First-principles data

* monoclinic NbWMo$_{2}$C$_{2}$ in P2$_{1}$, monoclinic, (001) slab, t$_{film}$ = 6.1 Å: SevenNet-l3i5 (machine-learned potential) surface energy γ 2.9 J m⁻²
* rhombohedral NaRhSe$_{2}$ in R$\bar{3}$m, rhombohedral, (11$\bar{2}$0) slab, t$_{film}$ = 7.6 Å: TM IP 4.4 eV
* hexagonal Zr$_{3}$CuAl$_{3}$Si$_{2}$ in P$\bar{6}$2m, hexagonal, (10$\bar{1}$0) slab, t$_{film}$ = 11.6 Å: HSE06 calculated energy gap 0.0 eV
* kotulskite (PdTe), (11$\bar{2}$0) slab, t$_{film}$ = 6.2 Å: r2SCAN (remark: doubtful) density of states within about 0.2 eV of the Fermi energy 0.450 states/eV per atom
* hexagonal Sc$_{2}$NS in P6$_{3}$/mmc, hexagonal, (11$\bar{2}$0) slab, t$_{film}$ = 5.0 Å: r²SCAN+D3(BJ) density of states within about 0.2 eV of the Fermi energy 0.782 states/eV per atom
* hexagonal Y$_{3}$MnAl$_{3}$Si$_{2}$ in P$\bar{6}$2m, hexagonal: HSE06 (remark: not the ground state) calculated energy gap 0.0 eV
* hexagonal V$_{4}$InC$_{2}$Sb in P$\bar{6}$m2, hexagonal, (11$\bar{2}$0) slab, t$_{film}$ = 6.1 Å: PBEsol work function Φ 4.1 eV
* trigonal Au$_{3}$Cu$_{5}$Sn$_{8}$ in P3m1, trigonal: r2SCAN lattice constant a 4.224 Å, cell parameter along the c axis 20.90 Å
* Co6Hf2ZrSi6 in Fmmm, Bi substituting for Si (site 2 of 2), 1 in 18: HSE06 density of states within about 0.4 eV of the Fermi energy 0.297 states/eV per atom
* Cu3Au-type Pd$_{3}$Sn, Ca atom occupying a Sn lattice site, 1 out of 8: MACE-MPA-0 (machine-learned potential) substitution energy 0.0 eV
* TiAl3-type Pd3In in I4/mmm, Al substituting for In, 1 in 8: HSE06 substitution energy -0.4 eV
* tetragonal ordered GaAs$_{0.6}$Sb$_{0.4}$ in I$\bar{4}$m2, tetragonal, (100) slab, t$_{film}$ = 6.2 Å: r²SCAN+rVV10+SOC (remark: doubtful: it includes the strain energy of another functional's geometry) surface energy γ 0.8 J m⁻²